formula  case  theory  remark  non-dissociative adsorption energy (negative if bound) [eV]
methyl-terminated amorphous SiO₂ with residual OH (2.8 Si-CH₃ and 1.4 OH per nm²), a model of SiOCH  RuO4 adsorbed on a full inhibitor layer of bis(dimethylamino)dimethylsilane (bound by SiMe2(NMe2)2 + H* → SiC4H12N* + C2H7N; 0.7 per nm²), 1.45 nm² cell  optB88-vdW//r2SCAN+rVV10  not checked against measurements; one patch of a glass that a learned potential made; the slab may have a lower form  -0.61
a-Si₃N₄ with an areal density of 4.3 per nm² for NH₂ and 4.3 per nm² for NH  tricarbonyl(trimethylenemethane)ruthenium adsorbed on a full inhibitor layer of CF3COOH (bound by CF3COOH + NH2* → C2O2F3* + NH3; 3.4 per nm²), less one molecule per cell,, 1.16 nm² cell  ωB97M-V//r2SCAN+rVV10  not checked against measurements; one patch of a glass that a learned potential made; the slab has a lower form  -0.78
bare Ru(0001)  trichloro(cyclopentadienyl)hafnium adsorbed on a full inhibitor layer of aniline (bound by aniline → C6H6N* + ½ H2; 1.9 per nm²), less one molecule per cell,, 1.57 nm² cell  optB88-vdW//r2SCAN+rVV10  not checked against measurements  -2.17
a-HfO₂ (6.7 OH/nm²)  p-toluidine adsorbed, 1.19 nm² cell  HSE06-D3(BJ)//r2SCAN+rVV10  not checked against measurements; one patch of a glass that a learned potential made  -1.70
bare W(110)  MoOCl4 adsorbed on a full inhibitor layer of 3-hexyne (bound by hexyne → C6H9* + ½ H2; 3.4 per nm²), 1.48 nm² cell  rev-vdW-DF2//r2SCAN+rVV10  not checked against measurements; the adsorbed precursor is ionized, so this holds only at about one per cell  -1.41
clean (111) surface of copper  bis(ethylcyclopentadienyl)ruthenium adsorbed on a full inhibitor layer of HCOOH (bound by HCOOH → CHO2* + ½ H2; 6.7 per nm²), 1.48 nm² cell  optB88-vdW//r2SCAN+rVV10  not checked against measurements  -1.15
pristine (100) surface of TiN  MoO2Br2 adsorbed on a full inhibitor layer of aniline (bound by aniline → C6H6N* + ½ H2; 4.5 per nm²), less one molecule per cell,, 1.78 nm² cell  r2SCAN+rVV10  not checked against measurements  -3.92
a-Al₂O₃ (7.2 OH/nm²)  Si2H6 adsorbed, 1.11 nm² cell  optB88-vdW//r2SCAN+rVV10  not checked against measurements; includes a surface proton's move; one patch of a glass that a learned potential made; the slab has a lower form  -0.73